First-principles data

Copper substituting for carbon in 4H-silicon carbide (P6₃mc) (4H phase, k site of the C sublattice, net charge +3, with off-center relaxation of Cu) was studied in r2SCAN + T-matrix (remark: not checked against measurements; the defect's scattering is probably a little low; a weak resonance can come from the cell's size), where its resonant phonon-scattering frequency equals 3.2 THz.